Simulation summary

1. interstitial H in amorphous In2O3, 180-atom sample no. 1, Fermi level at the conduction band minimum, against ½H2: DD-PBE0 (remark: a learned potential made the glass; the activation energy is too high, to judge by measurements) lowest formation energy plus long-range migration barrier (charge +1) -0.14 eV
2. H interstitial in an amorphous In-Zn mixed oxide (In:Zn = 5:1 by moles of metal), 174-atom sample no. 5, Fermi level at the conduction band minimum, against ½H2: DFT-r2SCAN (remark: a learned potential made the glass; the activation energy is too high, to judge by measurements) lowest formation energy plus long-range migration barrier (charge +1) -0.34 eV